Simulation summary

When the (010) surface of Co6Al5Ge (space group Cmmm) (6.0 Å film) is calculated with BEEF-vdW (remark: doubtful: it includes the strain energy of another functional's geometry), the surface energy σ is 2.1 J m-2. We ran MEAM (force field) on the (010) surface plane of TiPt2 (space group Immm, #71) (7.5 Å film) and found that its surface energy σ is 3.0 J m-2. We ran HSE06 hybrid DFT on the (10-10) surface plane of ordered YPt2In0.5Ga0.5 (space group P-3m1, #164) (3.8 Å film) (remark: doubtful: it includes the strain energy of another functional's geometry) and found that its surface energy σ is 1.8 J m-2. We ran HSE06 hybrid DFT on the (10-10) surface of TaNiSi (space group P-62m) (10.6 Å film) (remark: doubtful: it includes the strain energy of another functional's geometry) and found that its surface energy σ is 3.0 J m-2. When the (100) surface plane of RbCaCl3 (space group I4/mcm, #140) (14.7 Å film) is calculated with GGA-PBEsol, the surface energy σ is 0.3 J m-2. We ran MEAM (force field) on the (110) surface plane of Mo2Pd3 (space group I4/mmm, #139) (3.8 Å film) and found that its surface energy σ is 2.0 J m-2. When the (010) surface plane of CrIr2Rh (space group Ama2, #40) (9.3 Å film) is calculated with GGA-PBEsol, the surface energy σ is 3.1 J m-2. We ran r2SCAN meta-GGA on the (010) surface of Ga4AlAsSb4 (space group Cm) (6.4 Å film) and found that its surface energy σ is 0.6 J m-2. When the (110) surface plane of ScCo (space group Pm-3m, #221) (13.0 Å film) is calculated with WC (remark: doubtful: it includes the strain energy of another functional's geometry), the surface energy σ is 2.0 J m-2. We ran PET-MAD-S 1.6 (machine-learned potential) on the (110) surface plane of PdAu8 (space group I4/mmm, #139) (6.1 Å film) and found that its surface energy σ is 1.1 J m-2. When the (110) surface plane of Ti5Mn4Co (space group P4/mmm, #123) (8.3 Å film) is calculated with GGA-PBEsol, the surface energy σ is 2.7 J m-2. We ran HSE06 hybrid DFT on the (110) surface of Ra2PbTeO6 (space group Fm-3m) (12.3 Å film) and found that its surface energy σ is 0.6 J m-2.